Calculated properties

* L12 Ni<sub>3</sub>Pt (Pm-3m, #221): LDA DOS within ~0.2 eV of E<sub>F</sub> 1.657 states/eV per atom, average Fermi velocity 2.541 10⁵ m/s, spin polarization ratio near the Fermi energy -55.68 %, max. atomic spin moment m<sub>s</sub> 0.627 μ_B